Computed values

Within vdW-DF2, Pb substituting for P in Au2BaP4 in #70 (1 out of 16) (remark: doubtful: it includes the strain energy of another functional's geometry) is found to have a substitution energy E_sub of 1.14 eV.